First-principles data

At the optB88-vdW//r2SCAN+rVV10 level, the reaction MeSH → CH3S* + H* (MeSH = methanethiol) on bare ruthenium(0001) (supercell area of 1.01 nm²) (remark: not checked against measurements) shows a reaction energy (from the separated reactants to the adsorbed products) of -2.72 eV.

According to r2SCAN+rVV10, the reaction Al-N + HCl → Al-Cl + H-N of one molecule with one Al-N bond in amorphous-phase AlN (average of 3 typical bonds) (remark: this method missed its lab check on reaction energies; a learned potential made the glass; the search is unsure in glasses with a metal; at some sites the attacked bond doesn't fully break) has a reaction energy (from the free gas and the empty glass, negative if favourable) of 2.43 eV.

According to RPBE//rev-vdW-DF2, Ti(HI)(NH)I* → Ti(NH)I* + HI* on N/Ti-terminated TiN(100) (remark: this method puts whole depositions too far uphill) has a reaction energy (each species adsorbed separately) of 0.26 eV.

According to r2SCAN+rVV10, the reaction [C4H10O3P]H* + HfCp(NMe2)3 → [C4H10O3P]Hf(C5H5)(NMe2)2* + HNMe2 (HfCp(NMe2)3 = (cyclopentadienyl)tris(dimethylamido)hafnium) at a full inhibitor layer of butylphosphonic acid (bound by BuPO3H2 → PC4H10O3* + ½ H2; 5.4 per nm²), less one molecule per cell, on bare tungsten(110) (supercell area of 1.48 nm²) (remark: not checked against measurements; a product has no bond to the surface, and might desorb; the reference layer relaxed to a lower form) has a reaction energy (from the separated reactants to the adsorbed products) of 0.23 eV.

According to r2SCAN+rVV10, the etch step HCl(g) → Cl (on 2 Sr) + H (on 1 O) (HCl splitting its H-Cl bond, starting over Sr and O) on bare tetragonal SrTiO3(001), SrO-ended (1.21 nm² cell) (remark: not checked against measurements) has a reaction energy (from the separated reactants to the product) of -2.70 eV.

According to ωB97M-V//r2SCAN+rVV10, the reaction O-H* + HfCp(NMe2)3 → O-Hf(C5H5)(NMe2)2* + HNMe2 (HfCp(NMe2)3 = (cyclopentadienyl)tris(dimethylamido)hafnium) at a full inhibitor layer of butyltrihydroxysilane (bound by Si(nBu)(OH)3 + H* → SiC4H11O2* + H2O; 2.8 per nm²) on amorphous SiO2 with 4.1×10¹⁴ OH/cm² (supercell area of 1.45 nm²) (remark: not checked against measurements; one patch of a glass that a learned potential made; the slab has a lower form) has a reaction energy (from the separated reactants to the adsorbed products) of -0.33 eV.

According to optB88-vdW//rev-vdW-DF2, H2O(ads) → OH(ads) + H(ads) on Mo(110) at an O precoverage of 10.7 nm⁻² (A = 1.12 nm²) (remark: not checked against measurements; the layer rearranges into a lower form than its reference; the layer has a lower arrangement that the search missed) has a reaction energy (each species adsorbed separately) of -0.94 eV.

According to optB88-vdW//rev-vdW-DF2, the reaction Mo((CH3)3CN)2(N(CH3)2)* → Mo((CH3)3CN)(N(CH3)2)* + (CH3)3CN* on Si-terminated hexagonal MoSi2(10-11) (remark: this method puts whole depositions too far uphill) has a reaction energy (each species adsorbed separately) of -0.41 eV.

At the optB88-vdW//r2SCAN+rVV10 level, the reaction C6H15OSi* + H* → C6H16OSi at a full inhibitor layer of butyl(dimethylamino)dimethylsilane (bound by SiMe2(nBu)(NMe2) + H* → SiC6H15* + C2H7N; 2.5 per nm²) on amorphous HfO2 with 6.7×10¹⁴ OH/cm² (supercell area of 1.19 nm²) (remark: r2SCAN+rVV10 missed its lab check on layers' densities and losses; one patch of a glass that a learned potential made) shows a reaction energy (to the adsorbed products) of 0.18 eV.

At the RPBE//rev-vdW-DF2 level, the dissociation of adsorbed Al(CH3)2F into adsorbed Al(CH3)F and CH3 on the Al-terminated RuAl(100) surface (remark: this method puts whole depositions too far uphill) shows a reaction energy (each species adsorbed separately) of 0.32 eV.

At the rev-vdW-DF2//r2SCAN+rVV10 level, the reaction SiH2Cl* + H* → SiH2* + HCl(g) (elimination from an adsorbed fragment; the group's Cl leaves with the other site's H, and its Si atom bonds to that site) at neighbouring atoms of two dimers in one row (Si-SiH2Cl and Si-H) on H-terminated Si(001)-(2×1) except at the reaction site (surface supercell of 2.36 nm²) (remark: not checked against measurements) shows a reaction energy (to the separated products) of 1.91 eV, a reaction energy (to the adsorbed products, before desorption) of 1.71 eV and a desorption energy of the gaseous product of 0.19 eV.

At the r2SCAN+rVV10//rev-vdW-DF2 level, the reaction cyclo[C(CH)CCCHCH]* → CHCCHCHCC* on Si-terminated PtSi(011) (axes b < a < c) (remark: not checked against measurements) shows a reaction energy (each species adsorbed separately) of 0.53 eV.

At the optB88-vdW//rev-vdW-DF2 level, the reaction IrCp(CO)2* + O* → Ir(CO)2* + cyclo[CH(O)CHCHCHCH]* on Ir(211) (remark: this method puts whole depositions too far uphill; a pose with a barely broken bond is lower) shows a reaction energy (each species adsorbed separately) of 0.08 eV.

At the RPBE//r2SCAN+rVV10 level, the reaction aniline → NHPh* + H* (by N-H scission) on bare rhodium(111) (supercell area of 0.99 nm²) (remark: not checked against measurements; its electronic state is in doubt; r2SCAN+rVV10's magnetism here may be an artefact) shows a reaction energy (from the separated reactants to the adsorbed products, with the surface annealed) of -0.26 eV.

At the r2SCAN+rVV10 level, the reaction SiH4 → SiH3* + H* (opening one of the surface's Si-Ge bonds) on Si0.5Ge0.5(100)-(2×1):Cl (1 Cl per dimer atom) (supercell area of 1.22 nm²) (remark: not checked against measurements; one random arrangement of the alloy) shows a reaction energy (from the separated reactants to the adsorbed products) of 0.34 eV.

At the rev-vdW-DF2//r2SCAN+rVV10 level, the reaction [C2H3O2]* + Ru(PhEt)(Et-chd) → [C2H3O2]Ru(PhEt)* + Et-chd (Ru(PhEt)(Et-chd) = (1-ethyl-1,4-cyclohexadiene)(ethylbenzene)ruthenium) at a full inhibitor layer of acetic acid (bound by AcOH + NH2* → C2H3O2* + NH3; 4.3 per nm²) on a-Si3N4 surface bearing 4.3 NH2 groups and 4.3 NH groups per nm² (supercell area of 1.16 nm²) (remark: not checked against measurements; its edge-sharing tetrahedra may be unusually reactive; one patch of a glass that a learned potential made; the slab has a lower form) shows a reaction energy (from the separated reactants to the separated products) of 1.96 eV.

According to HSE06-D3(BJ)//r2SCAN+rVV10, the reaction O-[C4H11Si]* + MoCl5 → O-MoCl4* + [C4H11Si]Cl at a full inhibitor layer of butylsilane (bound by SiH3(nBu) + H* → SiC4H11* + H2; 2.7 per nm²) on amorphous Al2O3 with 7.2 OH per nm² (1.11 nm² cell) (remark: not checked against measurements; one patch of a glass that a learned potential made; the slab has a lower form) has a reaction energy (from the separated reactants to the adsorbed products) of -1.26 eV.

According to rev-vdW-DF2, the elementary step H2O* + Cl* → HCl* + OH* on Al/Ni-terminated NiAl(110) (remark: not checked against measurements) has a reaction energy (each species adsorbed separately) of 0.63 eV.

At the optB88-vdW//rev-vdW-DF2 level, bond cleavage in MoCl2* yielding MoCl* and Cl* on the Mo/N-terminated (001) facet of β-phase Mo2N (remark: this method puts whole depositions too far uphill) shows a reaction energy (each species adsorbed separately) of 0.35 eV.